DFT results

ordered RuSi0.5Ge0.5 (space group P-3m1, trigonal), superlattice with 3/3 periodicity by r²SCAN => density of states within about 0.4 eV of the Fermi level 0.211 states/eV per atom